With rev-vdW-DF2, we obtain for OOH adsorbed on Ru(0001) with a precoverage of 5.9 C2H5 nm⁻² (surface cell area 1.02 nm²) (remark: an adsorbed state may be short-lived) a shortest bond from adsorbate O to surface Ru of 1.96 Å, a O-O bond length within the adsorbate of 1.52 Å and a O-H bond length within the adsorbate of 0.98 Å.
With r2SCAN+rVV10 + harmonic transition-state theory on rescaled rev-vdW-DF2 geometries and vibrations, we obtain for migration of the H atom deeper into Mo at its (111) surface (from the most stable absorbed state of H at depth ≤ 2.15 Å to that at depth 2.15–4.3 Å, at 1.9 atoms/nm², tunneling ignored) (remark: the same calculation in rev-vdW-DF2 missed its lab check) a log10 of the rate constant in s⁻¹ (200 °C) of 10.7, a log10 of the rate constant in s⁻¹ (300 °C) of 11.1 and a log10 of the rate constant in s⁻¹ (400 °C) of 11.5.
With r²SCAN, we obtain for F diffusion along the symmetrical [1-10] tilt boundary (Σ = 3, (112) boundary plane) in face-centred cubic Al (remark: this method missed its lab check) an energy of the substitutional F above the most stable state of F there of 0.00 eV, an energy of the pair of substitutional F and a vacancy on Al sites above the most stable state of F there of 0.22 eV and an energy of the interstitial F above the most stable state of F there of 0.04 eV.
Calculations on the aqueous cleavage of the Si-O bond of SiF3-OSi(OH)3 (a cluster model of SiO2) by water (2 further explicit waters, in pure water, associative path) with ωB97M-V/C-PCM//B3LYP-D4 (remark: this method missed its lab check) yield a Gibbs energy of the third intermediate relative to the separated reactants (adduct, 25 °C) of 27.9 kJ/mol, a Gibbs energy of the fourth transition state relative to the separated reactants (Si-O breaks, 25 °C) of 35.8 kJ/mol and a Gibbs energy of the product complex relative to the separated reactants (25 °C) of 22.8 kJ/mol.
Calculations on an O atom (bonded to 1 In and 3 Zn; 3.42 Å from the defect) at an O vacancy (charge +2; the missing O was bonded to 1 In and 3 Zn; nearest metals Zn at 2.0 Å, Zn at 2.2 Å, Zn at 2.5 Å, In at 2.6 Å and In at 3.3 Å) in amorphous In-Zn oxide (In:Zn = 1:5) with HSE06 on r2SCAN geometries (remark: such values missed their lab check; a learned potential made the glass) yield a quadrupole coupling C_Q of ¹⁷O of 2.93 MHz.
Calculations on the Al_Si–C_Ni pair with C off-center in NiSi [No. 62] (structure type: MnP, supercell: 96 sites, pair distance: 2.17 Å, site-to-site distance: 2.36 Å, shared host neighbors: 2, C coordination: 3 Si + 1 Ni) with r²SCAN yield a change in the relaxation volume on pairing of 0.5 Å³, a largest displacement of a host atom of 0.59 Å, a Bader charge of Al of 1.92 e, a shortest Al-Ni distance of 2.33 Å, a displacement of Al off the lattice site of 0.18 Å and a Bader charge of C of -2.56 e.
Calculations on a C atom (bonded to 3 H and N; one of 4 alike) of intact adsorbed SiMe2(NMe2)2 on clean β-Si3N4(0001) surface (coverage 0.67 × 10¹⁴ cm⁻²) with r2SCAN ΔSCF on r2SCAN+rVV10 geometries (remark: not checked against measurements; the surface is metastable, as it has a lower form; at best metastable, as a reacted form is lower) yield a core-level C 1s binding-energy shift (relative to C bonded to 3 H and N in gaseous SiMe2(NMe2)2) of 0.18 eV, an initial-state part of the C 1s shift (relative to C bonded to 3 H and N in gaseous SiMe2(NMe2)2) of 1.47 eV and a final-state (screening) part of the C 1s shift (relative to C bonded to 3 H and N in gaseous SiMe2(NMe2)2) of -1.29 eV.
With LDA, we obtain for perovskite-phase SrZrO3 with 1 magnesium and 2 niobium co-substituted for zirconium in every 8 formula units (lowest-energy ordering found, stress-free, P-1 symmetry, pseudocubic a ≤ b ≤ c, single-domain clamped crystal at 0 K) (remark: the same calculation in r2SCAN+rVV10 missed its lab check) a lowest principal static permittivity of 34.1, a middle principal static permittivity of 37.2 and a highest principal static permittivity of 49.0.
Calculations on an In atom (bonded to 7 O at 2.12 to 2.52 Å) in amorphous In-Ga-Zn oxide (In:Ga:Zn = 2:3:1) (defect-free, quenched sample 8) with LAK on r2SCAN geometries (remark: such values missed their lab check, which had only other elements; a learned potential made the glass) yield a quadrupole coupling C_Q of ¹¹⁵In of 144 MHz.
With r2SCAN on r2SCAN+rVV10 geometries, we obtain for a Ga atom (bonded to 3 Cl, and to 3 O of the surface) of intact adsorbed GaCl3 on bare α-Al2O3 (0001) substrate (coverage 0.73 × 10¹⁴ cm⁻²) a Bader charge of Ga (ground state) of 1.82 e, a Bader charge of Ga (with the core hole, counting its charge) of 2.11 e and an adsorbate's gain of Bader electrons with the core hole (which overstates the charge transfer) of 0.35.
Calculations on a Ga atom (bonded to 5 O; 3.71 Å from the defect) at interstitial H (charge -1; as a hydroxyl; nearest metals Ga at 2.3 Å, Ga at 2.5 Å, Ga at 2.6 Å, Ga at 2.7 Å and Ga at 2.7 Å) in non-crystalline In-Ga oxide of metal composition In:Ga = 1:5 with LAK on r2SCAN geometries (remark: such values missed their lab check; a learned potential made the glass; metals trap two of the electrons, and in HSE06 such forms are almost never as stable as charge +1; includes a lasting rearrangement of the glass) yield a quadrupole coupling C_Q of ⁷¹Ga of 9.5 MHz.
Calculations on the band of the O-H stretch of hydrogen-bonded OH bonded to Hf and two La (one mode per cell) at the reacting site before the step O-H* + O-HfCl3* → (O)2HfCl2* + HCl (earlier: HfCl4 binds at O-H and loses Cl as HCl) on hydroxylated hexagonal La2O3(0001) with 10.0 × 10¹⁴ OH per cm² (cell area 1.2 nm²) with GGA-PBEsol (remark: not checked against measurements; one of several forms of this termination) yield an infrared intensity (per cell, field normal to the surface) of 3.4 km/mol.
Calculations on subsurface interstitial C under the TiN(100) surface (1.4 C atoms/nm², most stable site 2.15 to 4.3 Å deep) with BEEF-vdW on rescaled rev-vdW-DF2 geometries (remark: the same calculation in rev-vdW-DF2 missed its lab check on pure metals; a host atom moved far off its site; reference state: run without spin, though it may be magnetic) yield an energy relative to C on the surface of 2.48 eV.
With transition-state theory on r2SCAN+rVV10, we obtain for the reaction B-N + CH3OH → B-OCH3 + H-N of one molecule with one B-N bond in SiBCN glass (H atomic fraction 8%, model stoichiometry Si28B24N54C8H10) (selected typical bond: 1.43 Å, target B coordination: 2 N and 1 C, leaving N coordination: 2 B and 1 Si, angles to the bond at that N: 107°, 120°) (remark: not checked against measurements; the glass is a bond-switching model; other bonds change too; this glass's gap and easiest reactions may be those of defects; may be several orders of magnitude too high; the highest of 2 saddles; the H passes by way of another atom; the attacked bond doesn't fully break; no tunnelling or back reaction) a log10 of the rate constant in s⁻¹ (once the molecule is beside the bond, 25 °C) of -18.6 and a log10 of the rate per bond in s⁻¹ (in equilibrium with the gas at 1 bar, 25 °C) of -18.6.
With harmonic transition-state theory on rev-vdW-DF2, we obtain for SiI2* dissociation to SiI* + I* over the hexagonal MoSi2(10-11) surface with Si termination (remark: this method missed its lab check on barriers) a log10 of the reaction probability per collision from the gas (300 °C) of 0.0.
Calculations on the gas-phase ligand exchange AlH(CH3CH(CH3)O)(CH3) + AlH3 → AlH2(CH3CH(CH3)O) + AlH2(CH3) with ωB97X-D3(BJ) yield a Al-H distance (new bond in the first product) of 1.58 Å, a Al-H Mayer bond order (new bond in the first product) of 0.96, a Hirshfeld charge on the Al in the first product of 0.55 e, a Al-C distance (new bond in the second product) of 1.95 Å, a Al-C Mayer bond order (new bond in the second product) of 1.07 and a Hirshfeld charge on the Al in the second product of 0.52 e.